{"formula": "Al_3 on F-terminated TiN(111), F filling every site of the next N layer", "case": "minimum-energy configuration found, non-reacted with the surface", "xc": "RPBE", "remark": "the same calculation in r2SCAN+rVV10 missed its lab check; rests on an intact structure that is metastable against reacting with the surface; an idealized termination", "E_f/atom, referenced to the bulk metal [eV]": 1.86, "cluster binding energy per atom with respect to atoms in vacuum (> 0 if bound) [eV]": 1.30}
{"formula": "cubic diamond (carbon)", "case": "substitutional W impurity (WC), net magnetization 1 μB (q = +1), 2 μB (q = 0)", "xc": "DD-r²SCAN", "(1+/0) CTL above the VBM [eV]": 1.28, "(1+/0) CTL below the CBM [eV]": 4.31}
{"formula": "wurtzite-phase ZnO (0001) layer between two grounded Hf-terminated HfN (111) contacts", "case": "B1-phase HfN strained in plane to the film's lattice parameters, 8 cation layers in the film, monodomain", "xc": "LDA on r²SCAN+rVV10 geometries", "remark": "the same calculation in HSE06 missed its lab check; an interface reacted; sensitive to the k-mesh; a band edge is near the Fermi level in r2SCAN+rVV10, so carriers may spill into the film", "n-type SBH (polarization away from the interface) [eV]": -0.39, "electron SBH at the interface on the head side of the polarization vector [eV]": -0.53, "Schottky barrier for holes Φ_Bp (P away from the contact) [eV]": 1.14, "hole barrier Φ_h at the interface with positive bound polarization charge [eV]": 1.29}
{"formula": "TaTiN2", "sg": "I41/amd", "case": "Nb interstitial migration, ordered alloy", "xc": "r²SCAN", "Bader charge of Nb in the lowest-energy configuration [e]": 1.51, "magnetic moment of the niobium atom in the minimum-energy configuration [μB]": 0, "defect-induced volume change upon relaxation, lowest-energy state [Å3]": 24.9, "d_min(Nb-N) in the lowest-energy configuration [angstrom]": 2.19, "d_min(Nb-Ta) in the lowest-energy configuration [angstrom]": 2.79}
{"formula": "dissociation of adsorbed N2H4 into adsorbed NH2NH and H on (CH3)3CN-precovered Mo(321) (3.0 (CH3)3CN per nm²)", "case": "A = 1.67 nm²", "xc": "RPBE//rev-vdW-DF2", "remark": "the layer has a lower arrangement that the search missed; the search may have missed a lower arrangement of the layer; any barrier to entering the layer is left out", "energy of the activated complex relative to the reactant in the gas phase [eV]": 0.16}
{"formula": "m-hafnium oxide", "case": "interstitial Ni (Ni_i), net magnetization 1 μB (q = +1), 0 μB (q = 0)", "xc": "DD-r²SCAN", "remark": "a lower electronic state was found; such values missed their lab check", "E_rel (q = +1, from the q = 0 geometry) [eV]": 1.84, "E_rel (q = 0, from the q = +1 geometry) [eV]": 2.05}
{"formula": "(101)-oriented alpha-cristobalite SiO2 with a silanol number of 4.9 OH/nm2 (all single silanols)", "case": "reaction O-Ga(NMe2)2* + NH3 → O-Ga(NH2)(NMe2)* + HNMe2 (co-reactant's ligand exchange; following O-H* + Ga(NMe2)3 → O-Ga(NMe2)2* + HNMe2; the grafted Ga is bonded to one O and one OH of the surface), simulation cell of area 1.63 nm²", "xc": "HSE06-D3(BJ)//r²SCAN+rVV10", "remark": "r2SCAN+rVV10 missed its lab check on barriers; a barrierless path may exist; a higher saddle may lie on the way; the saddle covers only a later part of the step; the saddle covers only part of the step", "E(TS) − E(adsorbed products) [eV]": 0.19}
{"formula": "AlN:Ca,Hf (8.33 and 8.33 cat%, respectively), layered hexagonal structure with the layers fixed flat", "case": "ε_xx = ε_yy = 0% referred to the wurtzite phase's (0001) plane, one SQS realization, Al40Ca4Hf4N48", "xc": "GGA-PBEsol", "remark": "the same calculation in HSE06 missed its lab check", "calculated band gap (counting any defect levels) [eV]": 1.74}
{"formula": "perfect crystal of hcp Ru", "case": "uniaxial extension normal to (11-21), 0 K, transverse dimensions held constant, no shearing, minimal periodic cell forbids slip, + = tension", "xc": "RPBE", "axial stress at an applied strain of 18% [GPa]": 41.6, "axial stress at an applied strain of 21% [GPa]": 41.6, "axial stress at an applied strain of 21.75% [GPa]": 41.5, "axial stress at an applied strain of 22.5% [GPa]": 41.2, "axial stress at an applied strain of 24% [GPa]": 40.6, "axial stress at an applied strain of 27% [GPa]": 38.9}
{"formula": "layered hexagonal ZnO with Ge donors on 4.17% of the cation sublattice and compensating metal-site vacancies on 4.17% of it, flat layers imposed", "case": "fully relaxed, single Zn44Ge2O48 SQS", "xc": "GGA-PBEsol", "remark": "not checked against measurements", "a lattice parameter [angstrom]": 3.408, "c-axis lattice constant [angstrom]": 4.471}
{"formula": "amorphous indium gallium zinc oxide with an atomic ratio of In:Ga:Zn = 5:1:6", "case": "O atom (of those within 4 Å) whose 1s level changes most at an O vacancy (charge +2)", "xc": "HSE06 ΔSCF on r²SCAN geometries", "remark": "not checked against measurements; a learned potential made the glass; some sites aren't minima in HSE06; some sites include a lasting rearrangement of the glass", "site-to-site variation (1σ) in the O 1s core-level shift across 28 sites [eV]": 0.47}
{"formula": "CoSi2 (cobalt disilicide)", "sg": "Fm-3m", "case": "added Cu atom, occupying a Co site after displacing its Co atom", "xc": "RPBE + defect scattering theory", "remark": "not checked against measurements; less reliable, as a host atom has left its site", "Δρ_0/c in the dilute limit [μΩ cm per at.%]": 10.5}
{"formula": "GaAs (gallium arsenide)", "case": "substitutional Se impurity at the As site (SeAs), charge +1, atom: As with 4 Ga at 2.43 to 2.47 Å, 4.0 Å from the defect", "xc": "r²SCAN ΔSCF", "remark": "such values missed their lab check; one k-point can split like atoms by about 0.3 eV", "As 3d BE shift vs. pristine crystal [eV]": 0.28, "initial-state term of ΔE_B(As 3d) (defective minus perfect crystal) [eV]": 0.27, "final-state contribution to the As 3d core-level shift relative to the perfect crystal [eV]": 0.01}
{"formula": "IrO2", "sg": "P42/mnm", "case": "I migration by the interstitial mechanism, in the fastest direction, along [001]", "xc": "r²SCAN + harmonic transition-state theory", "remark": "not checked against measurements; the small cell strains the interstitial, raising its energy; in at least one functional the barrier is too small to resolve; most of the impurity would be trapped at vacancies, so a measured diffusivity would be lower; reaching this path from the most stable site may cost more", "log₁₀ D (D in m²/s) at 100 °C": -10.8, "log₁₀ D (D in m²/s) at 400 °C": -9.1, "log₁₀ D (D in m²/s) at 800 °C": -8.3, "diffusion activation energy Q (from the slope of the Arrhenius plot at 400 °C) [eV]": 0.28, "log₁₀[D₀/(m² s⁻¹)] at 400 °C": -7.0}
{"formula": "gaseous OEt", "case": "name: ethoxyl radical", "xc": "binary-encounter-Bethe (BEB) theory on G0W0 levels//ωB97X-D3(BJ)", "remark": "this method missed its lab check; a structure keeps a stray imaginary mode", "peak electron-impact total ionization cross section (TICS) [Å²]": 7.27}
{"formula": "AuAl2 (purple plague)", "sg": "Fm-3m", "case": "substitutional W impurity at the Au site (WAu)", "xc": "PBEsol on r²SCAN geometries", "remark": "not checked against measurements", "W impurity formation energy, referenced to bulk W and bulk Au [eV]": 3.69}
{"formula": "MoC (molybdenum monocarbide)", "sg": "P-6m2", "case": "vacancy-assisted Pt migration, occupying the C lattice site, associated with a missing C atom", "xc": "optB86b-vdW on r²SCAN geometries", "remark": "not checked against measurements; an upper bound; activation energies built on it missed their lab check", "migration barrier within the (001) plane [eV]": 3.18, "E_m (3D), upper bound [eV]": 4.35, "highest saddle-point energy for solute jumps, relative to the most stable solute–vacancy pair [eV]": 1.72}
{"formula": "amorphous indium gallium zinc oxide with an atomic ratio of In:Ga:Zn = 2:1:3", "case": "Zn atom (bonded to 4 O at 1.89 to 2.04 Å), pristine, quenched model 3", "xc": "HSE06 on r²SCAN geometries", "remark": "such values missed their lab check; a learned potential made the glass", "⁶⁷Zn NQCC (C_Q) [MHz]": 21.2}
{"formula": "(001) face of bare monoclinic ZrO2", "case": "ordered monolayer of the thiol C6H6S (R-SH → RS* + H*, R = phenyl, H* on a surface anion), molecular coverage 2.48 nm⁻², 2 per periodic cell", "xc": "BEEF-vdW on rev-vdW-DF2 geometries", "remark": "not checked against measurements; the surface may rebuild to a lower form", "monolayer formation energy per molecule from the uncoated substrate and the vapor (negative values favorable) [eV]": -1.19}
{"formula": "PtAl2 (platinum dialuminide)", "sg": "Fm-3m", "case": "cubic fluorite, constant equitriaxial tension of 2 GPa plus stretching along [111], other σ components relaxed, Δσ and Δε taken from the equitriaxial state", "xc": "r²SCAN", "remark": "past the first instability in r2SCAN", "ΔH at tensile strain ε = 17.5% [meV atom⁻¹]": 155.4, "ΔH at tensile strain ε = 20% [meV atom⁻¹]": 191.3, "ΔH at tensile strain ε = 22.5% [meV atom⁻¹]": 227.7, "ΔH at tensile strain ε = 25% [meV atom⁻¹]": 265.2, "ΔH at tensile strain ε = 27.5% [meV atom⁻¹]": 303.5, "ΔH at tensile strain ε = 30% [meV atom⁻¹]": 342.1}
{"formula": "amorphous indium gallium zinc oxide with an atomic ratio of In:Ga:Zn = 1:4:1", "case": "Ga atom (bonded to 4 O; 4.00 Å from the defect) at an O vacancy with one H 2.5 Å away (charge +1; as H on metal; the missing O was bonded to 3 Ga; the metals nearest to the vacant site are Ga at 1.8 Å, Ga at 2.2 Å, Ga at 2.3 Å, Zn at 2.8 Å and Ga at 3.1 Å)", "xc": "LAK on r²SCAN geometries", "remark": "such values missed their lab check; a learned potential made the glass", "C_Q(⁷¹Ga) [MHz]": 15.8}
{"formula": "Y at the [001] Σ13 (320) symmetric tilt grain boundary in fcc Cu", "case": "Cu substitutional site, 2.7 Å off the boundary plane, 1 solute/0.69 nm²", "xc": "r²SCAN", "remark": "this method missed its lab check", "E_seg vs. substitutional solute in bulk Cu (E_seg < 0: segregation favored) [eV]": -1.43}
{"formula": "amorphous indium gallium zinc oxide with an atomic ratio of In:Ga:Zn = 1:2:1", "case": "O atom (bonded to 1 In, 1 Ga and 1 Zn; 3.65 Å from the defect) at an O vacancy with one H 3.3 Å away (charge -1; as H on metal; the missing O was bonded to 2 Ga and 1 Zn; the metals nearest to the vacant site are In at 1.5 Å, Ga at 1.8 Å, Zn at 2.1 Å, In at 3.2 Å and Ga at 3.3 Å)", "xc": "HSE06 on r²SCAN geometries", "remark": "such values missed their lab check; a learned potential made the glass; metals trap two of the electrons, and in HSE06 such forms are almost never as stable as charge +1", "C_Q(¹⁷O) [MHz]": 5.68}
{"formula": "the first intermediate in the aqueous cleavage of the Ge-O bond of Ge(OH)F2-OSiH3 (a cluster model of SiGe's oxide) by acid hydrolysis with H3O⁺", "case": "3 further explicit waters, etchant at 1 mol/L, associative path; at this point: adduct", "xc": "B3LYP-D4/C-PCM", "length of the Ge–O bond to the leaving group [angstrom]": 1.763}